Task: estimate the optB88-vdW result for a Sc-on-Ca substitution (Sc_Ca) in Sr3Ca3SnS8 (No. 166) (substituted fraction x = 1/6).
Answer: theoretical max. energy gap near EF 0.759 eV and theoretical E_gap (HOMO-LUMO) 0.000 eV